1. zinc-blende InP (F4̄3m), nitrogen-vacancy pair (N_P–Va_In), charge state -2, total spin 1/2, point group approx. Cs: PBEsol on HSE06 geometries net spin on all the In atoms 0.06 electrons, net spin on all the N atoms 0.02 electrons, net spin on all the P atoms 0.92 electrons
2. (101)-oriented alpha-cristobalite SiO₂ with 4.9 Q3 Si-OH surface sites per nm², band of the rock of CH3 bonded to Al (mixed with the motion of the slab's own bonds; the higher in wavenumber of 2 such; 2 modes per cell) at the reacting site after the step Hf-O-H* + AlMe3 → Hf-O-AlMe2* + CH4 (earlier: HfCl4 binds at O-H and loses Cl as HCl, then H2O replaces the grafted group's Cl with OH, releasing HCl (three times)), in-plane cell area of 1.6 nm²: r2SCAN+rVV10 (remark: the product may have lower forms; less sure, as it couples to atoms that were held) share of the named motion in the band 42 %
3. dissociation of adsorbed SiClI₂ into adsorbed SiI₂ and adsorbed Cl on the Si-terminated (021) surface of C49-TiSi₂ (indexed with a < c < b): rev-vdW-DF2 (remark: this method missed its lab check; the surface itself rearranges; an adsorbate has partly split) activation barrier from the adsorbed reactant 0.54 eV
4. ClF₃ on the (111) face of fluorinated bixbyite Y₂O₃ with 3.1 bridging F/nm², adsorbed without dissociation, 0.52/nm²: r2SCAN+rVV10 (remark: at best metastable, as a reacted form is lower in r2SCAN+rVV10) shortest bond from adsorbate F to surface Y 2.37 Å, shortest bond from adsorbate Cl to surface O 1.86 Å, largest change in Cl-F bond length on adsorption 0.192 Å
5. O vacancy with added F near the interface of SiO₂ on Si₀.₇₅Ge₀.₂₅(110) strained to Si, within non-crystalline SiO₂, 0.3 Å from interface no. 1: HSE06 (remark: one site in one model; this method missed its lab check) transition level above valence band of Si0.75Ge0.25 (+1/-1) 0.65 eV
6. SiH(NMe2)3 adsorbed on a free monolayer of WS2, adsorbed without dissociation, 0.72/nm²: RPBE-D3//r2SCAN+rVV10 (remark: not checked against measurements) adsorption energy (negative if bound) -0.70 eV
7. otherwise bare Si(001)-(2×1) strained −1.5% in plane, reaction GeH3* → GeH2* + H* (decomposition of an adsorbed fragment; the group's H moves to a surface Si atom that is three or more bonds from its site, and its Ge atom bonds to a surface Si atom that is bonded to its site) at the two atoms of one dimer (Si-GeH3 and Si-H), A = 2.29 nm² per surface cell: r2SCAN+rVV10 (remark: not checked against measurements) reaction energy (to the product, at the best site found) -1.07 eV
8. W/o-HfO₂/W stack in short circuit ((001)-oriented Pca2_1 film, (110)-oriented metal), 8 cation planes thick, bcc W strained to fit the film, abrupt single-domain model, polarization counted from cubic fluorite, with 1 O added for each outermost cation at its top interface, polarized away from the top interface: RPBE on r2SCAN+rVV10 geometries (remark: not checked against measurements; includes any change in the interface's reconstruction) energy change from the stoichiometric interface (relative to O2 at 0 K, uncorrected) -3.34 eV per O added
9. amorphous In-Ga-Zn-O (In:Ga:Zn = 5:1:3), Zn atom (bonded to 5 O; 3.78 Å from the defect) at interstitial H (charge -1; as H on metal; nearest metals Zn at 1.7 Å, In at 1.9 Å, Zn at 2.6 Å, In at 3.2 Å and In at 3.3 Å): LAK on r2SCAN geometries (remark: such values missed their lab check; a learned potential made the glass; usually not the lowest form at this charge; includes a lasting rearrangement of the glass) quadrupole coupling C_Q of ⁶⁷Zn -7.6 MHz
10. wurtzite GaN (P6₃mc), cadmium-tin pair (Cd_Ga–Sn_Ga), global-minimum configuration found for each charge state: HSE06 (remark: not checked against measurements) transition level above valence band (+1/0) 0.11 eV, pressure coefficient of the transition level's height above the valence band (+1/0) -5 meV/GPa, pressure coefficient of the transition level's depth below the conduction band (+1/0) 43 meV/GPa
11. vacant O site near the boundary between a nitrided SiO₂ film and the polar faces of the 4H polytype of SiC, 5.6 Å into the amorphous SiO2 from interface 1, the Si face, (0001), of 4H-SiC against nitrided SiO2, total charge 0, reaction: Si-Si + HF → Si-F + H-Si: HISS + transition-state theory with a kT/h prefactor (remark: one path at one site in one model; an end point may not be fully relaxed; may include a change elsewhere in the stack; more than one step, with one saddle converged; not checked against measurements) log10 of the zero-point-corrected forward rate per second (at 125 °C) -6.0, log10 of the zero-point-corrected forward rate per second (at 400 °C) 1.9, log10 of the zero-point-corrected reverse rate per second (at 125 °C) -42.0, log10 of the zero-point-corrected reverse rate per second (at 400 °C) -19.3
12. H₂(ads) → 2 H(ads) on Rh(211) covered with 2.8 CH₂CHCH₂ nm⁻², in-plane cell area 1.07 nm²: harmonic transition-state theory on RPBE//rev-vdW-DF2 (remark: an adsorbed state may be short-lived; it may split as it lands; the barrier may be too high, as the path starts above the reactants' lowest state) log10 of the forward rate constant in s⁻¹ (200 °C) 8.5, log10 of the forward rate constant in s⁻¹ (300 °C) 9.4, log10 of the forward rate constant in s⁻¹ (400 °C) 10.0